Calculated properties

Calculations on tetragonal Ti2RhAl in P4/mmm with LDA yield a N(E) within ~0.2 eV of EF of 1.113 states/eV per atom and an average band velocity magnitude at EF of 2.810 10⁵ m/s.